Calculated properties

Ga4TeSeS2 (#6) by GGA-PBEsol → harmonic mean of the directional hole effective masses 0.673 m_e
In2GaAlP4 (P3m1) by PET-MAD-S 1.6 (machine-learned potential) → formation energy -0.5 eV per atom